DD-PBE0 on HSE06 geometries predicts that a complex of a vacant Si site and a substitutional Mg impurity at the Si site (Va_Si–Mg_Si) in 4H-carborundum (4H polytype, charge +1, spin 3/2, on the quasi-cubic site of Si and the quasi-cubic site of Si, about C1 symmetry, nucleus: Si with 4 C at 1.84 to 1.89 Å, 1.84 Å from the atom with the most spin) (remark: a state with opposed spins is lower; the ground state is unsure; the isotropic part lacks core polarization) has a Si-29 contact hyperfine constant of 11.0 MHz and a ²⁹Si anisotropic HFCC A_aniso (A∥ = A_iso + 2A_aniso) of 0.24 MHz.
DD-PBE0 on HSE06 geometries gives a Ta interstitial defect (Ta_i) in elemental silicon (charge +1, spin 1, about C3v symmetry, nucleus: Si with 4 Si at 2.35 to 2.44 Å and 1 Ta at 2.75 Å, 2.75 Å from the atom with the most spin, mean of 3 alike) (remark: the ground state is unsure; sensitive to the k-mesh; the isotropic part lacks core polarization) a Si-29 contact hyperfine constant of -3.05 MHz and a ²⁹Si anisotropic HFCC A_aniso (A∥ = A_iso + 2A_aniso) of -6.89 MHz.